gas-phase abstraction CuCl + H → Cu + HCl / ωB97X-D3(BJ) / H-Cl distance (new bond in the second product): 1.28 Å / H-Cl Mayer bond order (new bond in the second product): 0.99